First-principles data

Within WC, VB2 in R-3m is found to have a N(E) within ~0.2 eV of E_F of 0.514 states/eV per atom and a mean magnitude of the group velocity on the Fermi surface of 4.115 10⁵ m/s.